Simulation summary

Formula; Space group; measured; Method; Result
perovskite gadolinium manganite; -; -; r2SCAN+U+rVV10; "hole mass in the lightest direction 1.89 mₑ; hole mass in the heaviest direction 4.15 mₑ; distance from the holes' edge to the other spin's 1.78 eV; holes' distance to the next band at their edge 0.85 eV"
Ga2 S2 Te1; I4₁md, tetragonal; -; r2SCAN+rVV10; "hole mass in the lightest direction 2.17 mₑ; hole mass in the heaviest direction 2.72 mₑ; distance from the holes' edge to the other spin's 0.00 eV; holes' distance to the next band at their edge 0.61 eV"
KY2AgS4; Cmcm; -; r2SCAN+rVV10; "hole mass in the lightest direction 0.38 mₑ; hole mass in the heaviest direction 5.71 mₑ; distance from the holes' edge to the other spin's 0.00 eV; holes' distance to the next band at their edge 0.24 eV"
S1 Si1 Te1; P2₁/c, monoclinic; -; r2SCAN+rVV10; "hole mass in the lightest direction 1.53 mₑ; hole mass in the heaviest direction 2.62 mₑ; distance from the holes' edge to the other spin's 0.00 eV; holes' distance to the next band at their edge 0.19 eV"
Cd1 Rb1 S3 Y1; Cmcm, orthorhombic; -; r2SCAN+rVV10; "hole mass in the lightest direction 0.77 mₑ; hole mass in the heaviest direction 3.68 mₑ; distance from the holes' edge to the other spin's 0.00 eV; holes' distance to the next band at their edge 0.04 eV"
MgCdSe2; P-4m2; -; r2SCAN+rVV10; "hole mass in the lightest direction 0.92 mₑ; hole mass in the heaviest direction 1.14 mₑ; distance from the holes' edge to the other spin's 0.00 eV; holes' distance to the next band at their edge 0.00 eV"
Be1 O3 Zn2; Imm2, orthorhombic; -; r2SCAN+rVV10; "hole mass in the lightest direction 0.57 mₑ; hole mass in the heaviest direction 17.19 mₑ; distance from the holes' edge to the other spin's 0.00 eV; holes' distance to the next band at their edge 0.20 eV"
LiN3; C2/m; -; r2SCAN+rVV10; "hole mass in the lightest direction 1.07 mₑ; hole mass in the heaviest direction 14.52 mₑ; distance from the holes' edge to the other spin's 0.00 eV; holes' distance to the next band at their edge 0.24 eV"
Bi4Ta2O11; P-1; -; r2SCAN; "hole mass in the lightest direction 2.45 mₑ; hole mass in the heaviest direction 14.46 mₑ; density-of-states mass of the holes 7.85 mₑ; holes' distance to the next band at their edge 0.22 eV; holes' least distance to the next band, among the states near their edge 0.01 eV; distance from the holes' edge to the other spin's 0.00 eV"
Ni1 O4 U1; Imma, orthorhombic; -; r2SCAN+U+rVV10; "hole mass in the lightest direction 2.30 mₑ; hole mass in the heaviest direction 9.34 mₑ; distance from the holes' edge to the other spin's 0.00 eV; holes' distance to the next band at their edge 0.32 eV"
Bi1 Ga1 O3; Pnma, orthorhombic; -; r2SCAN+U+rVV10; "hole mass in the lightest direction 1.04 mₑ; hole mass in the heaviest direction 3.17 mₑ; distance from the holes' edge to the other spin's 0.00 eV; holes' distance to the next band at their edge 0.11 eV"
chalcopyrite silver aluminum sulfide; I4̄2d, tetragonal; -; r2SCAN+rVV10; "hole mass in the lightest direction 1.83 mₑ; hole mass in the heaviest direction 3.15 mₑ; distance from the holes' edge to the other spin's 0.00 eV; holes' distance to the next band at their edge 0.41 eV"
2H-silicon carbide; -; SiC (6H, P63mc): hole mass = 1 m_e; r2SCAN; "hole mass in the lightest direction 1.12 mₑ; hole mass in the heaviest direction 1.42 mₑ; distance from the holes' edge to the other spin's 0.00 eV; holes' distance to the next band at their edge 0.00 eV"
Cd1 Mg1 Se4 Zn2; I4̄2m, tetragonal; -; r2SCAN+rVV10; "hole mass in the lightest direction 0.78 mₑ; hole mass in the heaviest direction 0.87 mₑ; distance from the holes' edge to the other spin's 0.00 eV; holes' distance to the next band at their edge 0.00 eV"